Calculations on Ca3Ga2Ir (Pnma) with r²SCAN yield an electron occupation of the 5d subshell per iridium atom of 8.4, a mean energy of the filled iridium 5d states measured from the Fermi level of -2.54 eV, an electron occupation of the 4s subshell per gallium atom of 1.6, a mean energy of the filled gallium 4s states measured from the Fermi level of -6.24 eV, an electron occupation of the 4p subshell per gallium atom of 2.8 and a mean energy of the filled gallium 4p states measured from the Fermi level of -1.90 eV.
Calculations on CuPd2Zn (Fm-3m) with r²SCAN yield an electron occupation of the 4d subshell per palladium atom of 9.5, a mean energy of the filled palladium 4d states measured from the Fermi level of -3.08 eV, an electron occupation of the 3d subshell per copper atom of 9.8, a mean energy of the filled copper 3d states measured from the Fermi level of -2.34 eV, an electron occupation of the 3d subshell per zinc atom of 10 and a mean energy of the filled zinc 3d states measured from the Fermi level of -7.27 eV.
Calculations on MnO3Sr (C2/c) with r²SCAN+U yield an electron occupation of the 3d subshell per manganese atom of 4.8, a band center ε_3d − E_VBM of occupied Mn states of -3.52 eV, an electron occupation of the 2p subshell per oxygen atom of 5.0 and a band center ε_2p − E_VBM of occupied O states of -2.16 eV.
Calculations on Fe3ZnB2 (C2/m) with r²SCAN yield an electron occupation of the 3d subshell per iron atom of 6.8, a mean energy of the filled iron 3d states measured from the Fermi level of -2.92 eV, an electron occupation of the 3d subshell per zinc atom of 9.9, a mean energy of the filled zinc 3d states measured from the Fermi level of -7.59 eV, an electron occupation of the 2p subshell per boron atom of 2.8 and a mean energy of the filled boron 2p states measured from the Fermi level of -5.35 eV.
Calculations on B2MoV2 (P4/mbm) with r²SCAN yield an electron occupation of the 3d subshell per vanadium atom of 3.8, a mean energy of the filled vanadium 3d states measured from the Fermi level of -2.60 eV, an electron occupation of the 4d subshell per molybdenum atom of 5.2, a mean energy of the filled molybdenum 4d states measured from the Fermi level of -3.05 eV, an electron occupation of the 2p subshell per boron atom of 2.6 and a mean energy of the filled boron 2p states measured from the Fermi level of -4.05 eV.
With r²SCAN, we obtain for GaRh6V3 (P21/m) an electron occupation of the 3d subshell per vanadium atom of 3.7, a mean energy of the filled vanadium 3d states measured from the Fermi level of -2.33 eV, an electron occupation of the 4d subshell per rhodium atom of 8.3, a mean energy of the filled rhodium 4d states measured from the Fermi level of -3.19 eV, an electron occupation of the 4s subshell per gallium atom of 1.1 and a mean energy of the filled gallium 4s states measured from the Fermi level of -7.70 eV.
Calculations on CaIn2S4 (Cccm) with r²SCAN yield an electron occupation of the 5s subshell per indium atom of 0.9, a band center ε_5s − E_VBM of occupied In states of -5.73 eV, an electron occupation of the 5p subshell per indium atom of 1.5, an electron occupation of the 3p subshell per sulfur atom of 4.8 and a band center ε_3p − E_VBM of occupied S states of -1.81 eV.
Calculations on Bi4MnTe7 (C2/m) with r²SCAN+rVV10 yield an electron occupation of the 6s subshell per bismuth atom of 2.0, a band center ε_6s − E_VBM of occupied Bi states of -10.79 eV, an electron occupation of the 6p subshell per bismuth atom of 2.6, an electron occupation of the 3d subshell per manganese atom of 5.4, a band center ε_3d − E_VBM of occupied Mn states of -3.26 eV and an electron occupation of the 5s subshell per tellurium atom of 1.9.
With r²SCAN, we obtain for FO3SeY (P21/m) an electron occupation of the 4d subshell per yttrium atom of 1.1, a band center ε_4d − E_VBM of occupied Y states of -3.54 eV, an electron occupation of the 4p subshell per selenium atom of 2.1, a band center ε_4p − E_VBM of occupied Se states of -4.74 eV, an electron occupation of the 2p subshell per oxygen atom of 4.9 and a band center ε_2p − E_VBM of occupied O states of -2.56 eV.
Calculations on Zr4MnNiP2 (Pm) with r²SCAN yield an electron occupation of the 3p subshell per phosphorus atom of 3.8 and a mean energy of the filled phosphorus 3p states measured from the Fermi level of -4.25 eV.
With r²SCAN, we obtain for B2Fe5Ta3 (P4/mbm) an electron occupation of the 5d subshell per tantalum atom of 4.0, a mean energy of the filled tantalum 5d states measured from the Fermi level of -3.10 eV, an electron occupation of the 3d subshell per iron atom of 6.9, a mean energy of the filled iron 3d states measured from the Fermi level of -2.25 eV, an electron occupation of the 2p subshell per boron atom of 2.7 and a mean energy of the filled boron 2p states measured from the Fermi level of -4.41 eV.
Calculations on MgScZn10 (Pmmm) with r²SCAN yield an electron occupation of the 3d subshell per scandium atom of 2.3, a mean energy of the filled scandium 3d states measured from the Fermi level of -1.56 eV, an electron occupation of the 3d subshell per zinc atom of 10 and a mean energy of the filled zinc 3d states measured from the Fermi level of -7.97 eV.
Calculations on Ga4Ti2Zr (I4/mmm) with r²SCAN yield an electron occupation of the 4d subshell per zirconium atom of 3.1, a mean energy of the filled zirconium 4d states measured from the Fermi level of -1.70 eV, an electron occupation of the 3d subshell per titanium atom of 3.0, a mean energy of the filled titanium 3d states measured from the Fermi level of -1.44 eV, an electron occupation of the 4s subshell per gallium atom of 1.0 and a mean energy of the filled gallium 4s states measured from the Fermi level of -6.89 eV.
With r²SCAN, we obtain for YMgZn5 (Pnma) an electron occupation of the 4d subshell per yttrium atom of 3.0, a mean energy of the filled yttrium 4d states measured from the Fermi level of -2.17 eV, an electron occupation of the 3d subshell per zinc atom of 10 and a mean energy of the filled zinc 3d states measured from the Fermi level of -7.73 eV.
With r²SCAN, we obtain for GaSn (Pmmn) an electron occupation of the 4s subshell per gallium atom of 1.3, a mean energy of the filled gallium 4s states measured from the Fermi level of -5.50 eV, an electron occupation of the 4p subshell per gallium atom of 1.9, a mean energy of the filled gallium 4p states measured from the Fermi level of -4.33 eV, an electron occupation of the 5s subshell per tin atom of 1.6 and a mean energy of the filled tin 5s states measured from the Fermi level of -6.25 eV.
With r²SCAN, we obtain for InPt6Y (P4/mmm) an electron occupation of the 5p subshell per indium atom of 2.0 and a mean energy of the filled indium 5p states measured from the Fermi level of -4.74 eV.
With r²SCAN, we obtain for Ba4YZn5 (P4/mmm) an electron occupation of the 5p subshell per barium atom of 6.0, a mean energy of the filled barium 5p states measured from the Fermi level of -14.06 eV, an electron occupation of the 4d subshell per yttrium atom of 2.6, a mean energy of the filled yttrium 4d states measured from the Fermi level of -1.50 eV, an electron occupation of the 3d subshell per zinc atom of 10 and a mean energy of the filled zinc 3d states measured from the Fermi level of -7.21 eV.
With r²SCAN, we obtain for HfMn3P2 (C2/m) an electron occupation of the 5d subshell per hafnium atom of 3.2, a mean energy of the filled hafnium 5d states measured from the Fermi level of -3.14 eV, an electron occupation of the 3d subshell per manganese atom of 5.9, a mean energy of the filled manganese 3d states measured from the Fermi level of -2.46 eV, an electron occupation of the 3p subshell per phosphorus atom of 3.8 and a mean energy of the filled phosphorus 3p states measured from the Fermi level of -5.25 eV.
With r²SCAN, we obtain for Ga3InPd12 (P4/mmm) an electron occupation of the 4s subshell per gallium atom of 1.2, a mean energy of the filled gallium 4s states measured from the Fermi level of -6.48 eV, an electron occupation of the 4p subshell per gallium atom of 1.9 and a mean energy of the filled gallium 4p states measured from the Fermi level of -3.83 eV.
With r²SCAN, we obtain for BiHfMg14 (P-6m2) an electron occupation of the 5d subshell per hafnium atom of 4.1, a mean energy of the filled hafnium 5d states measured from the Fermi level of -1.05 eV, an electron occupation of the 6s subshell per bismuth atom of 1.9, a mean energy of the filled bismuth 6s states measured from the Fermi level of -11.50 eV, an electron occupation of the 6p subshell per bismuth atom of 4.7 and a mean energy of the filled bismuth 6p states measured from the Fermi level of -3.35 eV.
With r²SCAN, we obtain for O9Pb3Ti2Zr (Pmm2) an electron occupation of the 3d subshell per titanium atom of 2.0, a band center ε_3d − E_VBM of occupied Ti states of -3.48 eV, an electron occupation of the 2p subshell per oxygen atom of 4.9 and a band center ε_2p − E_VBM of occupied O states of -2.68 eV.
Calculations on AsCuO6Te (P-31c) with r²SCAN+U yield an electron occupation of the 5s subshell per tellurium atom of 0.8, a mean energy of the filled tellurium 5s states measured from the Fermi level of -12.20 eV, an electron occupation of the 5p subshell per tellurium atom of 1.3, a mean energy of the filled tellurium 5p states measured from the Fermi level of -7.82 eV, an electron occupation of the 2p subshell per oxygen atom of 4.8 and a mean energy of the filled oxygen 2p states measured from the Fermi level of -5.04 eV.
With r²SCAN, we obtain for Na3Cd2IrO6 (C2/m) an electron occupation of the 4d subshell per cadmium atom of 9.9, a mean energy of the filled cadmium 4d states measured from the Fermi level of -7.65 eV, an electron occupation of the 5d subshell per iridium atom of 6.4, a mean energy of the filled iridium 5d states measured from the Fermi level of -4.24 eV, an electron occupation of the 2p subshell per oxygen atom of 5.1 and a mean energy of the filled oxygen 2p states measured from the Fermi level of -3.36 eV.
With r²SCAN, we obtain for BiB3O6 (Pca21) an electron occupation of the 2p subshell per oxygen atom of 4.9 and a band center ε_2p − E_VBM of occupied O states of -3.61 eV.